Computed values

1. amorphous HfO$_2$ surface bearing 6.7 OH groups per nm², reaction [C2H2N3]* + HfCl4 → Cl* + [C2H2N3]HfCl3* at a full inhibitor layer of 1,2,4-triazole (bound by triazole + OH* → C2H2N3* + H2O; 4.2 per nm²), 1.19 nm² of surface per supercell: HSE06-D3(BJ)//r2SCAN+rVV10 (remark: not checked against measurements; from a constrained structure, not a true saddle; one patch of a glass that a learned potential made) E$_{TS}$ relative to the separated reactants -1.22 eV, energy barrier with respect to the adsorbed state 0.31 eV
2. bare Mo(110), reaction MoCl5 → MoCl4* + Cl* at a full inhibitor layer of (dimethylamino)dimethyl(3,3,3-trifluoropropyl)silane (bound by SiMe2(C2H4CF3)(NMe2) → SiC7H15NF3* + ½ H2; 2.0 per nm²), 1.54 nm² cell: r2SCAN+rVV10 (remark: not checked against measurements; the top may be a constrained point on the way into the layer) E$_{TS}$ relative to the separated reactants -1.31 eV
3. clean (001) surface of C54-TiSi$_2$, reaction Hf(MeCp)2Me2 → C14H19Hf* + H* (by C-H scission; Hf(MeCp)2Me2 = dimethylbis(methylcyclopentadienyl)hafnium), 1.57 nm² of surface per supercell: optB88-vdW//r2SCAN+rVV10 (remark: r2SCAN+rVV10 missed its lab check on barriers; the slab has a lower form) E$_{TS}$ relative to the separated reactants -0.79 eV
4. amorphous MoO3 with 4.1 OH per nm² (a model of molybdenum's native oxide), reaction MoCl5 → MoCl4* + Cl* at a full inhibitor layer of butylphosphonic acid (bound by BuPO3H2 + OH* → PC4H10O3* + H2O; 3.4 per nm²), 1.46 nm² cell: r2SCAN+rVV10 (remark: not checked against measurements; a lower path may exist; a structure isn't fully relaxed; from a constrained structure, not a true saddle; may be too low, as electrons probably enter the slab's coarsely sampled conduction band; one patch of a glass that a learned potential made) E$_{TS}$ relative to the separated reactants -0.34 eV, energy barrier with respect to the adsorbed state 0.84 eV, change in transition-state energy due to the inhibitor (inhibited − uninhibited, most favorable site on each) 0.44 eV
5. bare W(110), reaction [C4H9S]* + MoO2Br2 → Br* + [C4H9S]MoO2Br at a full inhibitor layer of butanethiol (bound by BuSH → C4H9S* + ½ H2; 6.1 per nm²), 1.48 nm² cell: rev-vdW-DF2//r2SCAN+rVV10 (remark: not checked against measurements; from a constrained structure, not a true saddle; the top may be a constrained point on the way into the layer) E$_{TS}$ relative to the separated reactants 2.59 eV
6. bare Cu(111) surface, reaction [C8H17O3P]H* + HfCp(NMe2)3 → [C8H17O3P]Hf(C5H5)(NMe2)2* + HNMe2 (HfCp(NMe2)3 = (cyclopentadienyl)tris(dimethylamido)hafnium) at a full inhibitor layer of octylphosphonic acid (bound by OctPO3H2 → PC8H18O3* + ½ H2; 5.4 per nm²), 1.48 nm² of surface per supercell: r2SCAN+rVV10 (remark: not checked against measurements; from a constrained structure, not a true saddle) E$_{TS}$ relative to the separated reactants 10.23 eV, energy barrier with respect to the adsorbed state 10.79 eV
7. bare TiN(100), reaction [C4H9S]* + TiBr4 → Br* + [C4H9S]TiBr3 at a full inhibitor layer of butanethiol (bound by BuSH → C4H9S* + ½ H2; 5.6 per nm²), 1.78 nm² cell: optB88-vdW//r2SCAN+rVV10 (remark: not checked against measurements; a higher saddle may lie on the way; from a constrained structure, not a true saddle; the reference layer relaxed to a lower form; the top may be a constrained point on the way into the layer) E$_{TS}$ relative to the separated reactants 2.48 eV
8. bare Ru(0001), reaction [C8H20NSi]* + Ru(EtCp)2 → EtCp* + [C8H20NSi]Ru(EtCp)* (Ru(EtCp)2 = bis(ethylcyclopentadienyl)ruthenium) at a full inhibitor layer of (tert-butyl)(dimethylamino)dimethylsilane (bound by SiMe2(tBu)(NMe2) → SiC8H20N* + ½ H2; 1.9 per nm²), 1.57 nm² cell: optB88-vdW//r2SCAN+rVV10 (remark: not checked against measurements; from a constrained structure, not a true saddle) E$_{TS}$ relative to the separated reactants 4.85 eV, energy barrier with respect to the adsorbed state 5.90 eV
9. native oxide of Co metal (wurtzite CoO(0001) model, 5.7 bridging OH groups per nm²), reaction O-[C6H11]* + Hf(NMe2)4 → O-Hf(NMe2)3* + [C6H11]NMe2* (Hf(NMe2)4 = tetrakis(dimethylamido)hafnium) at a full inhibitor layer of 3-hexyne (bound by hexyne + H* → C6H11*; 2.8 per nm²), less one molecule per cell,, 1.40 nm² of surface per supercell: HSE06-D3(BJ)//r2SCAN+rVV10 (remark: not checked against measurements; an unconfirmed saddle) E$_{TS}$ relative to the separated reactants 0.71 eV, energy barrier with respect to the adsorbed state 1.66 eV
10. amorphous SiO$_2$ surface bearing 4.1 OH groups per nm², reaction O-[C3H9Si]* + NiCp2 → O-Ni(C5H5)* + [C3H9Si]C5H5 (NiCp2 = bis(cyclopentadienyl)nickel) at a full inhibitor layer of (dimethylamino)trimethylsilane (bound by SiMe3(NMe2) + H* → SiC3H9* + C2H7N; 2.8 per nm²), less one molecule per cell,, 1.45 nm² of surface per supercell: optB88-vdW//r2SCAN+rVV10 (remark: not checked against measurements; a higher saddle may lie on the way; an unconfirmed saddle; one patch of a glass that a learned potential made; the slab has a lower form) E$_{TS}$ relative to the separated reactants 2.51 eV, energy barrier with respect to the adsorbed state 3.41 eV
11. AlN(0001), with NH2 on three in four of the top Al atoms and NH3 on the rest, carrying the product of Ru(chd)(CO)3 → Ru(chd)(CO)2* + CO, reaction Ru(chd)(CO)2* + H2 → Ru(chd)(CO)(H2)* + CO (with further changes of bonds), 1.00 nm² of surface per supercell: HSE06-D3(BJ)//r2SCAN+rVV10 (remark: not checked against measurements; a higher saddle may lie on the way; the ligand could probably leave far faster unaided; the polar slab has an unscreened field; the reference surface relaxed to a lower form; the saddle may be that of another motion; the surface rearranged as it relaxed) E$_{TS}$ relative to the separated reactants 1.87 eV
12. (0001) facet of wurtzite-type ZnO bearing 5.6 bridging hydroxyl (OH) groups per square nanometer, reaction O-H* + Hf(NMe2)4 → O-Hf(NMe2)3* + HNMe2 (Hf(NMe2)4 = tetrakis(dimethylamido)hafnium) at a full inhibitor layer of aniline (bound by aniline + OH* → C6H6N* + H2O; 4.9 per nm²), less one molecule per cell,, 1.44 nm² of surface per supercell: HSE06-D3(BJ)//r2SCAN+rVV10 (remark: not checked against measurements; from a constrained structure, not a true saddle; its electronic state is in doubt; the polar slab has an unscreened field) E$_{TS}$ relative to the separated reactants 3.28 eV, energy barrier with respect to the adsorbed state 4.03 eV, change in transition-state energy due to the inhibitor (inhibited − uninhibited, most favorable site on each) 6.35 eV